- monoclinic FePO4 (P21/c): r2SCAN+U calculated density 3.01 g/cc, decomposition energy ΔE_d (compound minus competing phases) 11 meV atom⁻¹ [measured: density = 3.049 g/cm³ (γ, crystal structure)]